{"compound": "Sc2InN", "space_group": "R-3m", "system": "-1% uniaxial strain along [0001]", "method": "MN15-L", "calculated energy band gap [eV]": 0.0}
{"compound": "alpha-Zn₂V₂O₇", "method": "HSE12s", "calculated energy band gap [eV]": 4.3}
{"compound": "Sr2Ni4Mg3Zn3", "space_group": "Cmmm", "method": "OFR2", "calculated energy band gap [eV]": 0.0}
{"compound": "CN", "space_group": "Pnnm", "system": "8 GPa", "method": "DFT-LDA", "remark": "doubtful: the k-points may have missed a band edge, or a crossing of bands", "calculated energy band gap [eV]": 4.0}